DFT results

orthorhombic IrPt2Cu [Pmmm] by HISS => density of states within about 0.2 eV of the Fermi level 0.598 states/eV per atom, mean Fermi velocity 4.131 10⁵ m/s
β-diniobium nitride by LAK => density of states within about 0.2 eV of the Fermi level 0.378 states/eV per atom
trigonal CaIn2Si2 [P-3m1] by LDA => density of states within about 0.2 eV of the Fermi level 0.150 states/eV per atom
trigonal Y2Zn6Mg [P-3m1] by BEEF-vdW => density of states within about 0.2 eV of the Fermi level 0.709 states/eV per atom
SrAgSn3 [I4mm] by optB88-vdW => density of states within about 0.2 eV of the Fermi level 0.308 states/eV per atom
trigonal Ta2SiGe3 [P3m1] by optB86b-vdW => density of states within about 0.2 eV of the Fermi level 0.795 states/eV per atom
hexagonal titanium mononitride [P6_3/mmc], input structure in space group P63/mmc by r²SCAN => density of states within about 0.2 eV of the Fermi level 0.487 states/eV per atom, mean Fermi velocity 4.871 10⁵ m/s, Drude plasma energy (mean over directions) 5.616 eV, Drude plasma energy (in the basal plane) 5.250 eV, Drude plasma energy (along c) 6.284 eV, resistivity times mean free path, ρλ (mean over directions) 8.610 10⁻¹⁶ Ω m² [experiment: TiN (Fm-3m): plasma energy 7 eV]
YScAs2 [R-3m], on the lattice of YScSb2 by GGA-PBEsol => density of states within about 0.2 eV of the Fermi level 0.127 states/eV per atom
ErPtBi [F-43m] by PBEsol+SOC => density of states within about 0.2 eV of the Fermi level 2.476 states/eV per atom, largest spin moment on one atom 2.454 μB, largest orbital moment on one atom, in size 3.313 μB
tetragonal CaNbP [P4/nmm] by OFR2 => density of states within about 0.2 eV of the Fermi level 0.781 states/eV per atom
rhombohedral Sr2RuGa [R3m], +1.5% (0001) biaxial strain by HSE => density of states within about 0.2 eV of the Fermi level 0.642 states/eV per atom, mean Fermi velocity 4.854 10⁵ m/s, energy relative to the unstrained cell 5.389 meV/atom, mean in-plane stress, positive in tension 1.575 GPa
tetragonal W2IrCo [I4/mmm] by r²SCAN => density of states within about 0.2 eV of the Fermi level 0.453 states/eV per atom, mean Fermi velocity 6.785 10⁵ m/s
tetragonal ZrRuIrSi2 [I-4m2] by HSE => density of states within about 0.2 eV of the Fermi level 0.326 states/eV per atom
Nb2Ti2C3 [R3m], on the lattice of Nb2V2C3 by r²SCAN => density of states within about 0.2 eV of the Fermi level 0.410 states/eV per atom
Ba2CaTaSe6 [C2/m] by HSE => density of states within about 0.2 eV of the Fermi level 0.247 states/eV per atom
trigonal CaMgPd2Ga2 [P-3m1] by GAM (remark: doubtful: it relaxed to a cell whose proportions differ from the given one's by over 8%) => density of states within about 0.2 eV of the Fermi level 0.442 states/eV per atom
tetragonal TaGeSi [P4/mmm] by optB88-vdW => density of states within about 0.2 eV of the Fermi level 0.274 states/eV per atom
D022 VPd3 [I4/mmm], under biaxial strain of +2% in the (001) plane, other dimensions fixed by HSE (remark: doubtful: the cells may be in different spin or electronic states, so their differences needn't come from the stated change) => density of states within about 0.2 eV of the Fermi level 0.373 states/eV per atom, spin polarisation near the Fermi level -16.23 %, largest spin moment on one atom 2.325 μB, energy relative to the unstrained cell -79.05 meV/atom, mean in-plane stress, positive in tension 1.376 GPa
cubic MgScRhSn [F-43m] by GGA-PBEsol => density of states within about 0.2 eV of the Fermi level 0.533 states/eV per atom, shear modulus (Hill average) 19.03 GPa, Young's modulus (Hill average) 53.68 GPa, elastic constant C11 105.2 GPa, elastic constant C12 96.97 GPa, elastic constant C44 45.66 GPa
TaRu2Si [P4/mmm] by GGA-PBEsol => density of states within about 0.2 eV of the Fermi level 0.619 states/eV per atom, mean Fermi velocity 4.714 10⁵ m/s, shear modulus (Hill average) 112.5 GPa, Young's modulus (Hill average) 297.7 GPa, elastic constant C11 449.8 GPa, elastic constant C12 172.7 GPa
Ta3In [P4/mmm], +0.8% uniaxial strain along [001] by rMS-RPBEl => density of states within about 0.2 eV of the Fermi level 0.534 states/eV per atom, mean Fermi velocity 3.845 10⁵ m/s, energy relative to the unstrained cell 0.433 meV/atom, uniaxial stress, positive in tension 1.100 GPa
Ir2PtAl4 [R-3m] by TM => density of states within about 0.2 eV of the Fermi level 0.260 states/eV per atom
Ir2Hg5 [C2/m] by LDA => density of states within about 0.2 eV of the Fermi level 0.645 states/eV per atom
trigonal Ca2LuS3 [P-3m1] by optB88-vdW => density of states within about 0.2 eV of the Fermi level 0.215 states/eV per atom